First-principles data

compound & space group & system & functional & remark & mean electron effective mass [electron masses] & observed \\
\hline
ScNO4 & I4_1/amd & - & DFT (PBEsol) & - & 0.95 & - \\
Ga3AlP3As & Cm & (010) biaxial strain, ε = +3% & GLLB-SC & - & 0.22 & - \\
LiLu4AlSe8 & F-43m & (110) biaxial strain, ε = +1.2% & DFT (PBE) & - & 0.26 & - \\
HfTiO4 & Pc & - & rSCAN & doubtful & 2.99 & - \\
NaLiSb2F12 & R-3m & (10-10) biaxial strain, ε = +1.6% & RPBE & - & 1.16 & - \\
Mg4SnSiO8 & P2/m & pressure: 3 GPa & DFT (PBE) & - & 0.36 & - \\
InAlO3 & Cm & - & DFT (PBEsol) & - & 0.26 & - \\
InB2N2P & Amm2 & - & DFT-LDA & doubtful & 0.36 & - \\
Mg4Ga2O7 & P63/mmc & at 8 GPa & DFT (PBEsol) & - & 0.31 & - \\
LiCl & Fm-3m & pressure: 3 GPa & r²SCAN+D3(BJ) & - & 0.42 & - \\
Cu2GaAlO4 & P-3m1 & - & DFT-LDA & - & 0.55 & - \\
TaVO5 & P2_1/m & (001) biaxial strain, ε = +2.4% & DFT (PBEsol) & - & 2.73 & - \\
C5Si & P3m1 & (0001) biaxial strain, ε∥ = +1.5%, ε⊥ = 0 & DFT (PBE) & - & 0.43 & - \\
cubic CsPbBr3 & - & (001) biaxial strain, ε∥ = +1.5%, ε⊥ = 0 & AM05 & - & 0.22 & - \\
cubic PbZrO3 & Pm-3m & - & DFT (PBE) & - & 0.28 & - \\
BaCaSn2O6 & P4/mmm & - & DFT (r2SCAN) & - & 0.22 & - \\
NaNbO2S & P4/mmm & at 10 GPa & BLYP & doubtful & 0.22 & - \\
InGaAlN3 & P3m1 & (0001) biaxial strain, ε∥ = +2.25%, ε⊥ = 0 & DFT (r2SCAN) & - & 0.17 & - \\
AgH4SbO4 & P2/m & - & LAK & - & 0.63 & - \\
vacancy-ordered double perovskite Cs2SnCl6 & - & - & rVV10 & - & 0.48 & - \\
TaNbO5 & Pm & under uniaxial strain of +1% in the [001] direction & DFT (PBE) & - & 0.67 & - \\
Mg3HgS3Se & Pm & - & DFT (PBEsol) & - & 0.18 & - \\
Cd5SSe4 & R3m & (001) biaxial strain, ε∥ = +3%, ε⊥ = 0 & rSCAN & - & 0.09 & - \\
rock-salt KF & - & pressure: 5 GPa & DFT (PBEsol) & - & 0.52 & - \\
Sn3GeSi2N8 & Pm & -2.4% biaxial strain in the (001) plane & DFT (PBEsol) & - & 0.24 & - \\
ScAlN2 & P4/mmm & (100) biaxial strain, ε = +3% & PW91 & - & 0.24 & - \\
CsRbSnBr2Cl4 & I-4m2 & under +3% shear between [100] and [001] & DFT (PBE) & doubtful: the differences between the cells may be largely numerical noise or rounding & 0.55 & - \\
HfZrO4 & Pc & +1% uniaxial strain along [001] & DFT-LDA & - & 1.79 & - \\
BaGaAlTe4 & I222 & - & DFT-LDA & - & 0.23 & - \\
YGaAlN3 & Cm & under uniaxial strain of -1.5% in the [100] direction & DFT (PBE) & - & 0.70 & - \\
Pb2SnTiO6 & P4/mmm & - & mBJ & - & 0.36 & - \\
TiO2 (anatase) & - & (001) biaxial strain, ε = -1.2% & DFT (r2SCAN) & - & 0.65 & unstrained TiO2 (anatase, I41/amd): electron mass = 1 m_e (approximate) \\